DFT results

| formula | case | method | C-H distance in the transition state (breaking bond) [Å] | magnitude of the transition state's imaginary frequency (rigid slab) [cm-1] | net Bader charge on the adsorbate in the transition state [e] | zero-point correction to the forward barrier [eV] |
|---|---|---|---|---|---|---|
| reaction cyclo[C(CH3)CH2CH2CHCH]* → MeCpH* + H* on Rh(211) | MeCpH: 1-methylcyclopentadiene | rev-vdW-DF2 | 1.46 | 782 | -0.02 | -0.13 |